wurtzite ZnO [P63mc], N on O's site next to N on O's site, charge +1, spin 1/2, about C1 symmetry, nucleus: Zn with 3 O at 1.91 to 1.93 Å and 1 N at 2.10 Å, 2.1 Å from the atom with the most spin by HSE06 hybrid DFT (remark: this charge is never the stable one) -> quadrupole coupling constant of ⁶⁷Zn 39.8 MHz, nuclear quadrupole coupling asymmetry η 0.19, Voronoi atomic spin population ρ 0.024 electrons, atomic s spin population ρs (PAW sphere) 0.005 electrons, PAW-sphere p spin population of the atom 0.011 electrons, d-orbital spin population in the atom's PAW sphere 0.007 electrons